Compound; System; Functional; Remark; Result
CCHC(O)CHC adsorbed on the Ru(0001) surface; -; optB88-vdW//rev-vdW-DF2; the same calculation in rev-vdW-DF2 missed its lab check; ΔE_form with CH4, H2O and H2 gases as the energy reference 4.92 eV
one absorbed water molecule (undissociated or split into a hydroxyl pair) in an amorphous oxide with cation ratio In:Ga:Zn = 1:4:1; at a site beside a void where it rests at charge 0 as two hydroxyls, with O bonded to Ga at 1.90 Å, Zn at 2.08 Å, In at 2.38 Å, and O bonded to Zn at 1.96 Å, Zn at 2.11 Å, In at 2.28 Å, Fermi level at the conduction band minimum, against water vapour; hybrid DFT (HSE06); "a learned potential made the glass; not checked against measurements, and a related check on crystals missed; without dispersion; one site in one model; includes a lasting rearrangement of the glass"; formation energy of the defect in the 0 charge state -0.53 eV
interstitial O2 in an amorphous In–Ga–Zn oxide with atomic ratio In:Ga:Zn = 1:1:2; at a site beside a void where it rests at charge 0 as a triplet O2 molecule, with O bonded to no metal, and O bonded to no metal, Fermi level at the conduction band minimum, against O2 gas; HISS; "a learned potential made the glass; not checked against measurements, and a related check on crystals missed; without dispersion; one site in one model"; "formation energy of the defect in the 0 charge state 1.09 eV; formation energy of the defect in the -1 charge state 0.10 eV; formation energy of the defect in the -2 charge state -0.30 eV"
cyclo[CH2CH2CH2CH2CH2CH] adsorbed on MoSi2(112), tetragonal polymorph, Si-terminated; -; optB88-vdW//rev-vdW-DF2; the same calculation in rev-vdW-DF2 missed its lab check; energy of formation from CH4(g) and H2(g) 3.06 eV
AlF(CH3CH(CH2)CH3)3 adsorbed on the Al termination of γ-TiAl(110); -; r2SCAN+rVV10//rev-vdW-DF2; "the same calculation in rev-vdW-DF2 missed its lab check; the slab's lower magnetic state isn't used"; ΔEf [Al(s), CH4(g), HF(g), H2(g) reference] 5.41 eV
N on O's site in amorphous In-Ga-Zn oxide (In:Ga:Zn = 3:1:1); at an O site originally bonded to Ga at 1.86 Å, Zn at 2.06 Å, In at 2.34 Å, In at 2.48 Å, Fermi level at the conduction band minimum, against ½N2 and ½O2; DFT (r2SCAN); "a learned potential made the glass; not checked against measurements, and a related check on crystals missed; one site in one model"; "formation energy of the defect in the +1 charge state 4.62 eV; formation energy of the defect in the -1 charge state 4.34 eV"
Ni(NO) adsorbed on Ni-terminated δ-Ni2Si(100) (axes b < a < c); -; rev-vdW-DF2; this method missed its lab check; ΔEf [Ni(s), NH3(g), H2O(g), H2(g) reference] 2.01 eV
SiH2 adspecies on the Si termination of Mo3Si(110); -; rev-vdW-DF2; this method missed its lab check; energy of formation from SiH4(g) and H2(g) -1.00 eV
O(ads) on Rh(211) predosed with O to 15.0 atoms per nm²; 1.07 nm² cell; RPBE//rev-vdW-DF2; "the same calculation in rev-vdW-DF2 missed its lab check on clean surfaces; the search may have missed a lower arrangement of the layer"; "energy of formation from H2O(g) and H2(g) 2.40 eV; shift in adsorption energy vs. the clean surface (positive if weaker) 2.03 eV"
O-site F dopant in amorphous InGaZnO (In/Ga/Zn = 1/2/1); mean over 3 sites with 1 In + 1 Ga around the defect's anion, Fermi level at the conduction band minimum, against ½F2 and ½O2; hybrid DFT (HSE06); "a learned potential made the glass; not checked against measurements; some of its traps are shallow in r2SCAN, and may ionise in a larger cell"; formation energy of the defect in the -1 charge state 0.23 eV
O-site F dopant in amorphous InGaZnO (In/Ga/Zn = 1/3/2); at an O site originally bonded to Ga at 1.84 Å, Ga at 1.85 Å, Zn at 1.99 Å, Fermi level at the conduction band minimum, against ½F2 and ½O2; HISS; "a learned potential made the glass; not checked against measurements; one site in one model"; formation energy of the defect in the +1 charge state 0.52 eV
PH2 adspecies on the Si-terminated (011) surface of IrSi (cell axes b < a < c); -; rev-vdW-DF2; this method missed its lab check; energy of formation from PH3(g) and H2(g) -1.48 eV
Ti(NH3)Cl2 adsorbed on N/Ti-terminated TiN(100); -; RPBE//rev-vdW-DF2; the same calculation in rev-vdW-DF2 missed its lab check; ΔEf [Ti(s), HCl(g), NH3(g), H2(g) reference] -3.37 eV
Cl on O's site in amorphous In-Ga-Zn oxide (In:Ga:Zn = 2:3:1); at an O site originally bonded to Ga at 1.88 Å, Ga at 2.02 Å, Zn at 2.12 Å, In at 2.22 Å, Fermi level at the conduction band minimum, against ½Cl2 and ½O2; hybrid DFT (HSE06); "a learned potential made the glass; not checked against measurements; one site in one model"; "formation energy of the defect in the +1 charge state 2.66 eV; formation energy of the defect in the -1 charge state 3.81 eV"
Mo(PF2)(PF3)3 adsorbed on the Mo(110) surface; -; optB88-vdW//rev-vdW-DF2; the same calculation in rev-vdW-DF2 missed its lab check; ΔEf [Mo(s), HF(g), PH3(g), H2(g) reference] -10.31 eV
fluorine interstitial in melt-quenched amorphous InGaZnO4 (3 K/ps); at a site where it rests at charge -1 as a fluoride ion, with F bonded to Ga at 1.94 Å, In at 2.17 Å, Fermi level at the conduction band minimum, against ½F2; DFT (r2SCAN); "a learned potential made the glass; not checked against measurements; one site in one model; includes a lasting rearrangement of the glass"; formation energy of the defect in the -1 charge state -3.12 eV
SiH3 adsorbed on the CH3CH(CH3)O-precovered, Si-terminated C54-TiSi2(111) surface (4.4 CH3CH(CH3)O/nm²); 1.36 nm² cell; rev-vdW-DF2; "this method missed its lab check on clean surfaces; the surface itself rearranges; an adsorbed state may be short-lived; the layer has a lower arrangement that the search missed; the search may have missed a lower arrangement of the layer"; "energy of formation from SiH4(g) and H2(g) 0.32 eV; shift in adsorption energy vs. the clean surface (positive if weaker) 0.72 eV"
substitutional chlorine impurity (Cl_O) in an amorphous oxide of In and Ga in the atomic ratio 1:1; at an O site originally bonded to Ga at 1.83 Å, In at 2.11 Å, In at 2.16 Å, Fermi level at the conduction band minimum, against ½Cl2 and ½O2; DFT (r2SCAN); "a learned potential made the glass; not checked against measurements; one site in one model; in a larger cell the conduction band may take its electrons"; formation energy of the defect in the -1 charge state 3.87 eV
CF3 adsorbed on Ir(211); -; optB88-vdW//rev-vdW-DF2; the same calculation in rev-vdW-DF2 missed its lab check; ΔE_form with HF, CH4 and H2 gases as the energy reference 1.63 eV
atomic H adsorbed on Si-terminated CoSi2(111) precovered with 2.0 Co(Cp) per nm²; 1.49 nm² cell; optB88-vdW//rev-vdW-DF2; the same calculation in rev-vdW-DF2 missed its lab check on clean surfaces; formation energy relative to H2(g) -0.19 eV
Al/Ni-terminated NiAl(110) with adsorbed AlHI; -; r2SCAN+rVV10//rev-vdW-DF2; the same calculation in rev-vdW-DF2 missed its lab check; ΔEf vs. Al(s) and HI(g) -2.34 eV
an interstitial O2 molecule in amorphous In-Ga oxide (In:Ga = 1:2); at a site beside a void where it rests at charge 0 as a triplet O2 molecule, with O bonded to no metal, and O bonded to no metal, Fermi level at the conduction band minimum, against O2 gas; DD-PBE0; "a learned potential made the glass; not checked against measurements, and a related check on crystals missed; without dispersion; one site in one model"; formation energy of the defect in the 0 charge state 1.27 eV
CH adsorbed on Cu(111); -; RPBE//rev-vdW-DF2; the same calculation in rev-vdW-DF2 missed its lab check; energy of formation from CH4(g) and H2(g) 2.80 eV
O vacancy near the SiO2/4H-SiC(11-20) interface; 3.1 Å into the amorphous SiO2 from interface 1, at a site bonded to 2 Si, Fermi level at the VBM of 4H-SiC, against O2 molecules; hybrid DFT (HSE06); "one site in one model; not checked against measurements"; formation energy, charge state 0 5.05 eV